Y3InGa2N6 [P3m1] | DFT (PBEsol) | formation energy -0.86 eV per atom
CaAl2Si2-type BaMg2As2 [P-3m1] | DFT (r2SCAN) | cell volume per atom 27.1 Å^3/atom
TiWSi4 [Amm2], -3.6% biaxial strain in the (001) plane | DFT (r2SCAN) | DOS near E_F (about ±0.2 eV) 0.512 states/eV per atom | E(ε) − E(0) 24.86 meV atom⁻¹ | average in-plane stress (σ_xx + σ_yy)/2 (tensile > 0) -6.766 GPa
CdHgSTe [P3m1, #156], uniaxial strain ε = -1.2% along [0001] | DFT (PBEsol) | a-axis lattice constant 4.372 Å | cell length c 7.082 Å | theoretical density 6.696 g/cm3 | nearest-neighbor distance averaged over all atoms 2.611 Å | shortest bond length from Te to its first coordination sphere 2.758 Å | largest Te–ligand distance in the first coordination shell 2.808 Å
InSe, isolated sheet | AM05 | E_vac − E_VBM 5.87 eV
Si8C7Ge [Pm, #6], uniaxial strain ε = -1.2% along [001] | PET-OMAD-S (machine-learned potential) | E(ε) − E(0) 1.924 meV atom⁻¹ | axial stress under uniaxial loading (tensile positive) -4.579 GPa
GaTe, isolated sheet | DFT (PBE) | m_e* 0.29 m_e
Sn6SSe2Te3 [C2/m, #12] | DFT (PBEsol) | average Sn-site bond length (6 nearest neighbors) 3.044 Å
LaY4N5 [R-3m], +2% biaxial strain in the (0001) plane, other dimensions held | PET-MAD-S 1.6 (machine-learned potential) | E(ε) − E(0) 13.48 meV atom⁻¹ | average in-plane stress (σ_xx + σ_yy)/2 (tensile > 0) 6.758 GPa
ordered Ge0.25Sn0.75O2 [C2/m, #12] | DFT (PBE) (remark: doubtful: the gap is so narrow that the bands may be inverted) | m_e* 0.13 m_e
ordered Hg0.5Zn0.5S [P63mc, #186] | PBE+D3(BJ) | cell volume per atom 22.7 Å^3/atom
ordered MgS0.75Te0.25 [Pm, #6], uniaxially strained by +2.25% along [010], zero transverse strain | DFT (r2SCAN) | nearest-neighbor distance averaged over all atoms 2.510 Å | shortest bond length from S to its first coordination sphere 2.452 Å | largest S–ligand distance in the first coordination shell 2.514 Å